First-principles data

Within PBEsol, a (100)-cut slab of Fe2O3 (approximately 10 Å thick, with Co on the outermost Fe sites) is found to have a work function of 4.98 eV.
Within r2SCAN, VCr5Pd2 (P-4m2, No. 115) is found to have an elastic Debye temperature of 404.4 K.
A neutral Pd-on-Mg antisite in MgPt6Pd (Fm-3m) (32-atom cell, from the pure elements) was studied in PET-OMAD-S (machine-learned potential), where its defect formation energy equals 2.38 eV.
Ni6TiSiGe3 (P-6m2, No. 187) was studied in r2SCAN-L (remark: doubtful: it includes the strain energy of another functional's geometry), where its energy of formation equals -0.37 eV/atom.